| compound | symmetry | method | atomic volume [Å³ per atom] |
|---|---|---|---|
| Bi4Te4SeS | P2/m | r2SCAN+D3(BJ) | 32.4 |